Simulation summary

Task: estimate the PET-MAD-S 1.6 (machine-learned potential) result for orthorhombic GaInBSb₃ (Imm2).
Answer: atomic volume 26.7 A^3/atom

Q: What does r²SCAN+SOC give for SrSnS2F (P4/nmm)?
A: The atomic volume is 21.5 A^3/atom.